Calculations on monoclinic Ag2Sc3Zn4 in C2/m, No. 12 with r2SCAN meta-GGA yield a D(EF) of 0.54 per eV per atom. With r2SCAN+rVV10, we obtain for rhombohedral BiNiSn in R-3m, No. 166 a D(EF) of 0.32 per eV per atom. Calculations on tetragonal Au3Ba2PtSn4 in P-4m2, No. 115 with r2SCAN meta-GGA yield a D(EF) of 0.47 per eV per atom. Calculations on tetragonal AlRu5Sc2Si2 in P4/mbm, No. 127 with r2SCAN meta-GGA yield a D(EF) of 0.60 per eV per atom. Calculations on orthorhombic MgRhSr in Pnma, No. 62 with r2SCAN meta-GGA yield a D(EF) of 0.44 per eV per atom. Calculations on monoclinic Au5In2Pd5 in C2/m, No. 12 with r2SCAN meta-GGA yield a D(EF) of 0.33 per eV per atom. With r2SCAN meta-GGA, we obtain for orthorhombic GaMnZn in Cmcm, No. 63 a D(EF) of 0.31 per eV per atom. With r2SCAN meta-GGA, we obtain for Ta2Ga3Al3 in P-4m2 a D(EF) of 0.13 per eV per atom. With r2SCAN+rVV10, we obtain for antiperovskite La3InO in Pm-3m a D(EF) of 0.52 per eV per atom. With r2SCAN meta-GGA, we obtain for Ba2Sr3Zn7 in P-62m a D(EF) of 0.69 per eV per atom. Calculations on Ti5TaC3 in C2/m with r2SCAN meta-GGA yield a D(EF) of 0.53 per eV per atom. With r2SCAN meta-GGA, we obtain for rhombohedral Ag4CaSb2 in R-3m, No. 166 a D(EF) of 0.13 per eV per atom. Calculations on rhombohedral Co7Th2 with r2SCAN meta-GGA yield a D(EF) of 1.04 per eV per atom. Calculations on cubic CuMgNiSc in F-43m, No. 216 with r2SCAN meta-GGA yield a D(EF) of 0.62 per eV per atom. With r2SCAN meta-GGA, we obtain for orthorhombic FeGeTa in Pnma, No. 62 a D(EF) of 0.44 per eV per atom. Calculations on orthorhombic Li3MnN2 in Cmcm, No. 63 with r2SCAN meta-GGA yield a D(EF) of 0.23 per eV per atom. With r2SCAN+rVV10, we obtain for cubic Cr2CuTe4 in Fd-3m, No. 227 a D(EF) of 0.33 per eV per atom. With r2SCAN meta-GGA, we obtain for monoclinic Pd5Zn2 in C2/c, No. 15 a D(EF) of 0.38 per eV per atom. With r2SCAN meta-GGA, we obtain for monoclinic AuORb5 in C2/c, No. 15 a D(EF) of 0.38 per eV per atom. With r2SCAN meta-GGA, we obtain for Cu5Zn in Amm2 a D(EF) of 0.29 per eV per atom. Calculations on trigonal MoNb2O9Sr3 in P-3m1, No. 164 with r2SCAN+U yield a D(EF) of 0.14 per eV per atom. With r2SCAN meta-GGA, we obtain for orthorhombic Mn2Si3Zr3 in Cmcm, No. 63 a D(EF) of 0.35 per eV per atom. With r2SCAN meta-GGA, we obtain for hexagonal AuGeHo in P63mc, No. 186 a D(EF) of 0.11 per eV per atom. With r2SCAN meta-GGA, we obtain for orthorhombic Ni5Si3U in Pnma, No. 62 a D(EF) of 0.67 per eV per atom.